| Crystal | System | Functional | Theoretical bandgap of the O-filled structure [eV] |
|---|---|---|---|
| pyrochlore Gd2Mo2O7 | element: O | r²SCAN | 0.00 |